La2NiBi6 (P-4m2) / DFT (PBEsol) / shear modulus 22 GPa / E-modulus 60 GPa